We ran r2SCAN ΔSCF on r2SCAN+rVV10 geometries on an O atom (in CO; bonded to C) of reacted Mo(CO)6 (split into C5MoO5 (on Al and Ni) and CO (on Ni)) on bare NiAl(110) (coverage 1.08 per nm²) (remark: its lab check passed, but had no case like this; other products may be lower) and found that its binding energy of the O 1s photoemission line (zero at the Fermi level, calibrated using one measured line) is 532.34 eV.

We ran HSE06 ΔSCF on r2SCAN+rVV10 geometries on a surface O atom (bonded to H and Si, and to Hf of the adsorbate; level with the adsorbate-free surface's top heavy atom) beside the adsorbed product of the step O-H* + HfCp(NMe2)3 → O-Hf(NMe2)3* + CpH on α-cristobalite SiO2(101) with 4.9 single silanols per nm² (coverage 0.61 per nm²) (remark: its lab check passed, but had no case like this; the product may have lower forms) and found that its E<sub>B</sub>(O 1s) (adsorbate-free surface E<sub>vac</sub> = 0, calibrated to one experimental line) is 538.97 eV and its binding energy offset of the oxygen 1s photoemission peak from the substrate's own peak is 1.01 eV.

We ran HSE06 ΔSCF on r2SCAN+rVV10 geometries on a surface O atom (bonded to 2 Zn, and to Hf of the adsorbate; 0.2 Å below the adsorbate-free surface's top heavy atom) beside the adsorbed product of the step O-H* + O-HfCl3* → (O)2HfCl2* + HCl (earlier: HfCl4 binds at O-H and loses Cl as HCl) on am-InGaZnO<sub>4</sub> with a surface OH concentration of 6.9 per nm² (surface coverage 0.86 nm⁻²) (remark: its lab check passed, but had no case like this; one small patch, and a learned potential made the glass; the surface is metastable, as it has a lower form; the product may have lower forms) and found that its E<sub>B</sub>(O 1s) (adsorbate-free surface E<sub>vac</sub> = 0, calibrated to one experimental line) is 535.14 eV and its binding energy offset of the oxygen 1s photoemission peak from the substrate's own peak is 0.61 eV.

When an O atom (bonded to 2 Si of the surface) of reacted NO (split into N (on Ni and Si) and O (on Si)) on bare NiSi(010), in the setting Pnma, whose b is the shortest axis (coverage 0.89 per nm²) is calculated with PBEsol ΔSCF on r2SCAN+rVV10 geometries (remark: its lab check passed, but had no case like this; the thin slab distorts; the surface is metastable, as it has a lower form; other products may be lower), the binding energy of the O 1s photoemission line (zero at the Fermi level, calibrated using one measured line) is 530.56 eV.